DFT results

r2SCAN+rVV10 gives MgTeO4 (space group P21/c) (temperature: 300) a κ_L along the highest-κ direction at 300 K (r2SCAN, BTE) of 26.70 W m-1 K-1, an isotopically pure average lattice thermal conductivity at 300 K (r2SCAN, BTE) of 20.55 W m-1 K-1, a 4-phonon to total scattering rate ratio for heat-carrying modes (phonon BTE, r2SCAN, 300 K) of 3.3 %, a phonon mean free path at 50% cumulative lattice thermal conductivity at 300 K (BTE, r2SCAN) of 55.8 nm, a κ_L along a at 300 K (BTE, r2SCAN) of 20.77 W m-1 K-1 and a κ_lat,b (300 K, BTE, r2SCAN) of 18.80 W m-1 K-1.

r2SCAN gives Zn3BeS4 (space group R3m) a κ_L along the highest-κ direction at 300 K (r2SCAN, BTE) of 19.32 W m-1 K-1 and a κ_L(isotopically pure)/κ_L(natural) − 1 (r2SCAN, 300 K) of 7.0 %.

r2SCAN gives wurtzite ZnSe (space group P63mc) (temperature: 300, grain: 1) a κ_L along the highest-κ direction at 300 K (r2SCAN, BTE) of 17.51 W m-1 K-1, an isotopically pure average lattice thermal conductivity at 300 K (r2SCAN, BTE) of 17.87 W m-1 K-1, a 4-phonon to total scattering rate ratio for heat-carrying modes (phonon BTE, r2SCAN, 300 K) of 16.7 %, a phonon mean free path at 50% cumulative lattice thermal conductivity at 300 K (BTE, r2SCAN) of 105.7 nm, a κ_L along a at 300 K (BTE, r2SCAN) of 16.58 W m-1 K-1 and a κ_lat,b (300 K, BTE, r2SCAN) of 16.58 W m-1 K-1. Experimentally, ZnSe (cubic, F-43m) has a thermal conductivity of 18 W/(m K) (single crystal).

r2SCAN+rVV10 predicts that sphalerite (ZnS) (temperature: 300) has a κ_L along the highest-κ direction at 300 K (r2SCAN, BTE) of 38.61 W m-1 K-1, an isotopically pure average lattice thermal conductivity at 300 K (r2SCAN, BTE) of 44.44 W m-1 K-1, a 4-phonon to total scattering rate ratio for heat-carrying modes (phonon BTE, r2SCAN, 300 K) of 20.6 %, a phonon mean free path at 50% cumulative lattice thermal conductivity at 300 K (BTE, r2SCAN) of 308.2 nm, a κ_L along a at 300 K (BTE, r2SCAN) of 38.61 W m-1 K-1 and a κ_lat,b (300 K, BTE, r2SCAN) of 38.61 W m-1 K-1. In experiments on it, the thermal conductivity is 0.27 W/(cm K) (cubic, 300 K).

r2SCAN gives hexagonal InGaO3 (space group P63/mmc) a κ_L along the highest-κ direction at 300 K (r2SCAN, BTE) of 24.00 W m-1 K-1.

r2SCAN predicts that spinel ZnCo2S4 has a κ_L along the highest-κ direction at 300 K (r2SCAN, BTE) of 27.50 W m-1 K-1.

r2SCAN gives Hg2GeSiP4 (space group I-4) a κ_L along the highest-κ direction at 300 K (r2SCAN, BTE) of 2.70 W m-1 K-1.

r2SCAN predicts that CuZn2AlTe4 (space group I-42m) has a κ_L along the highest-κ direction at 300 K (r2SCAN, BTE) of 11.34 W m-1 K-1.

r2SCAN gives Zn2GaO2N (space group Cmc21) a κ_L along the highest-κ direction at 300 K (r2SCAN, BTE) of 40.19 W m-1 K-1.

r2SCAN predicts that Ca3Al2N4 (space group C2/c) has a κ_L along the highest-κ direction at 300 K (r2SCAN, BTE) of 6.71 W m-1 K-1.

r2SCAN gives Ba3Si2As4 (space group C2/c) a κ_L along the highest-κ direction at 300 K (r2SCAN, BTE) of 1.40 W m-1 K-1.

r2SCAN predicts that Zn2AsI (space group I-42d) has a κ_L along the highest-κ direction at 300 K (r2SCAN, BTE) of 0.98 W m-1 K-1.

r2SCAN gives Sr3MoN4 (space group C2/c) a κ_L along the highest-κ direction at 300 K (r2SCAN, BTE) of 2.09 W m-1 K-1.

r2SCAN predicts that Na3InO3 (space group P-1) has a κ_L along the highest-κ direction at 300 K (r2SCAN, BTE) of 3.32 W m-1 K-1.

r2SCAN gives Mg3WN4 (space group Pmn21) a κ_L along the highest-κ direction at 300 K (r2SCAN, BTE) of 41.82 W m-1 K-1.

r2SCAN+rVV10 predicts that CuAlTe2 (space group I-42d) has a κ_L along the highest-κ direction at 300 K (r2SCAN, BTE) of 11.14 W m-1 K-1.